Calculated properties

HfBr4 on an otherwise clean Co(0001) surface, molecular adsorbate, areal density 1.19 nm⁻²; r²SCAN+rVV10; shortest bond from adsorbate Hf to surface Co: 2.29 Å; shortest bond from adsorbate Br to surface Co: 2.63 Å; largest change in Br-Hf bond length on adsorption: 0.290 Å
adsorbate-free Rh (111) facet, surface Rh atom (bonded to H and 9 Rh; level with the adsorbate-free surface's top heavy atom; one of 2 alike) beside reacted AlHMe2 (split into C2H6Al (on Rh) and H (on Rh)), adsorbed at an areal density of 1.01/nm²; RPBE ΔSCF on r²SCAN+rVV10 geometries (remark: its lab check passed, but had no case like this; other products may be lower); core-level Rh 3d5/2 binding energy (from the Fermi level, calibrated to one measured line): 306.80 eV; core-level Rh 3d5/2 binding-energy shift (relative to the substrate's own line): -0.42 eV
Si (space group Fd-3m), Si primary knock-on atom (PKA), PKA coordinated by 4 Si, 144-atom supercell, 0 K, recoil direction [-1 -0.52 -0.09], 43° from the direction to a bonded neighbor, impact parameter 1.2 Å with the Si atom 3.7 Å ahead; r²SCAN molecular dynamics (remark: not checked against measurements; may be too low, as the damage wasn't relaxed); threshold displacement energy (for any lasting damage): 34.2 eV; threshold displacement energy (for a Frenkel pair, not necessarily of the struck atom): 34.2 eV
amorphous InGaO_x (In/Ga = 2/1), O atom (bonded to 3 In and 1 Ga; 3.05 Å from the defect) at an O vacancy holding one H (charge +1; as H on metal; the missing O was bonded to 3 In and 1 Ga; nearest metals In at 2.1 Å, Ga at 2.1 Å, In at 2.4 Å, In at 2.6 Å and In at 3.3 Å); r2SCAN (remark: not checked against measurements; a learned potential made the glass; without the cell's charged background, about 0.2 eV higher per unit of positive charge; with the core hole its sign may differ); initial-state O 1s binding-energy shift (relative to its element's mean in the defect-free film): 0.36 eV; initial-state O 1s binding-energy shift (relative to the same atom without the defect): 0.02 eV
clean Si-terminated MoSi2(101) surface (C11b), as-cut d12 = 0.98 Å, second layer (Si), 1x1 surface unit cell; PBEsol + Boltzmann transport (remark: the same calculation in r2SCAN missed its lab check on pure metals); diffuseness 1 - p of electron scattering (share of drift momentum lost, 0 if specular): 0.534; added resistivity times thickness per surface of a thick film (averaged over current directions): 55.65 μΩ cm nm; added resistivity times thickness per surface of a thick film (current along [010]): 3.60 μΩ cm nm; added resistivity times thickness per surface of a thick film (current along [10-1]): 108.42 μΩ cm nm; diffuseness 1 - p of electron scattering (share of drift momentum lost, 0 if specular) (before relaxation): 0.533; added resistivity times thickness per surface of a thick film (if it were fully diffuse): 104.26 μΩ cm nm
wurtzite ZnO co-doped with Li (16.7% of cation sites) and B (16.7% of cation sites), relaxed lattice parameters and positions (zero stress), one Zn32Li8B8O48 SQS, no configurational averaging; r²SCAN+rVV10 (remark: not checked against measurements); static permittivity perpendicular to c (at fixed strain): 9.16; static permittivity along c (at fixed strain): 9.79
bare NiSi(010), in the setting Pnma, whose b is the shortest axis, C atom (bonded to O and Co, and to Si of the surface) of intact adsorbed CoCp(CO)2, coverage 0.89 per nm²; r²SCAN+rVV10 (remark: the thin slab distorts; the surface is metastable, as it has a lower form; partly dissociated, with a bond stretched by over 18%; a bond of the surface opens); bond length C-O: 1.18 Å; bond length C-Co: 1.83 Å; bond length C-Si (to the surface): 1.98 Å; height above the adsorbate-free surface's top heavy atom: 1.8 Å
α-Al2O3, vanadium substituting for Al, charge state -1, 3 unpaired electrons, free-carrier scattering neglected, defect concentration 1 × 10²⁰ cm⁻³; PBEsol (partly with r²SCAN force constants) + T-matrix and Boltzmann transport (remark: the same calculation in r2SCAN missed its lab check on dopants that give free carriers; the defect's scattering is probably a little low; leaves out scattering by the defect's spin or reorientation); lattice thermal conductivity at 300 K (perpendicular to c): 32.0 W/(m K); lattice thermal conductivity at 300 K (along c): 32.0 W/(m K)
antiparallel bilayer of PtSe2 on GaSe sliding from AbbA BaC to AbbA CbA stacking, sites labeled bottom to top, uppercase for anions and lowercase for cations, strained to the same lattice parameter; rev-vdW-DF2 (remark: not checked against measurements); lattice constant: 3.747 Å; change in the electrostatic potential step (vacuum above minus below): -95.0 mV; switchable 2D polarization (half the magnitude of the change in the vertical dipole per area): 0.421 pC/m
phosphosilicate glass (P/Si molar ratio 0.125, simulated as Si32P4O74), one Ar atom, min.-energy site, 1 cell, d(center–nearest atom) = 3.26 Å in pristine glass, min. contact d(Ar···O) = 3.27 Å; rev-vdW-DF2 on r²SCAN+rVV10 geometries (remark: not checked against measurements; the glass is a bond-switching model); solution energy (from the free gas, negative if bound): -0.27 eV
amorphous InZnO_x (In/Zn = 1/5), O atom (bonded to 4 Zn; 3.63 Å from the defect) at interstitial H (charge -1; as H on metal; nearest metals Zn at 1.6 Å, Zn at 1.9 Å, Zn at 2.4 Å, Zn at 2.4 Å and Zn at 2.9 Å); LAK on r²SCAN geometries (remark: such values missed their lab check; a learned potential made the glass; usually not the lowest form at this charge); quadrupole coupling C_Q of ¹⁷O: -2.31 MHz
gaseous SiH2(vinyl), name: dihydrido(vinyl)silicon; PBE0-D3(BJ)//ωB97X-D3(BJ) (remark: not checked against measurements); vertical ionization energy: 7.92 eV; adiabatic ionization energy: 7.24 eV; vertical electron affinity: 0.79 eV; adiabatic electron affinity: 1.23 eV; anion vertical detachment energy: 1.70 eV